DFT results

PaLiCl6 (#12) by r2SCAN+rVV10 => mean Bader charge (Li) 0.92 e, mean Bader charge (Pa) 2.67 e, mean Bader charge (Cl) -0.60 e
AlGa2Cu6 (#12) by DFT (r2SCAN) => reflectance (450 nm) 60 %, reflectance (550 nm) 68 %, reflectance (633 nm) 70 %, reflectance (650 nm) 70 %